Simulation summary

[r2SCAN+D3(BJ)] orthorhombic disodium trisulfide (Cmc21) (remark: doubtful: it includes the strain energy of another functional's geometry): ΔHf = -0.90 eV/atom; vs experimental value: Na2S3 (phase not stated): formation enthalpy = -103.4 kcal/mol (298 K)
[PBE] zinc-blende gallium bismide: atomic volume = 33.6 Å3/atom
[GFN1-xTB (tight binding)] Sn3Si5 (Pmm2): min. optical phonon freq. at Γ (imag. as negative) = 20.31 cm-1
[PET-OMat-S (machine-learned potential)] monoclinic TiSi3O8 (C2/m): atomic volume = 8.7 Å3/atom